| Crystal | Space group | Functional | Néel point [K] | Molecular-field ordering temperature [K] | Curie–Weiss θ [K] | Energy span of the magnon dispersion [meV] | Maximum spin-wave velocity [km s⁻¹] | Spin-wave velocity along the slowest direction [km s⁻¹] |
|---|---|---|---|---|---|---|---|---|
| ZnNiGaO4 | #15 | r2SCAN+U | 38 | 47 | 41 | 44 | 4.0 | 2.6 |